First-principles data

1. amorphous indium-zinc oxide (1:1 In:Zn), O atom (of a hydroxyl; neighbours In at 2.20 Å (which has 4 O), In at 2.24 Å (6 O), In at 2.27 Å (5 O); H at 1.007 Å; 1.01 Å from the defect) at interstitial H (charge -1; as a hydroxyl; nearest metals Zn at 2.3 Å, In at 2.5 Å, In at 2.6 Å, In at 2.8 Å and In at 2.8 Å): r²SCAN (remark: such values missed their lab check; a learned potential made the glass; metals trap two of the electrons, and in HSE06 such forms are almost never as stable as charge +1; includes a lasting rearrangement of the glass) quadrupole coupling C_Q of ¹⁷O -4.05 MHz, field-gradient asymmetry η 0.52